First-principles data

compound; symmetry; functional; result
Ti7B12Sb2; No. 187; r2SCAN meta-GGA; "density 5.16 g/cm³; energy above competing phases 46 meV/atom; cohesive energy 6.31 eV/atom; states at Fermi level 0.22 per eV per atom"
In2ThN2; No. 156; r2SCAN meta-GGA; "density 7.82 g/cm³; energy above competing phases 214 meV/atom; cohesive energy 4.73 eV/atom"
TaNi; No. 166; r2SCAN meta-GGA; "density 14.26 g/cm³; energy above competing phases 28 meV/atom; cohesive energy 6.56 eV/atom; states at Fermi level 0.80 per eV per atom"
cubic potassium bismuthate; No. 201; r²SCAN+rVV10; "density 5.91 g/cm³; energy above competing phases -36 meV/atom; cohesive energy 3.71 eV/atom"